Simulation summary

compound	symmetry	functional	remark	magnetic moment per atom [μ_B/atom]
chi-Co3W	-	r2SCAN meta-GGA	-	0.00
orthorhombic VNb2O7	Pnna	r2SCAN+U+rVV10	the magnetic order is undecided	0.10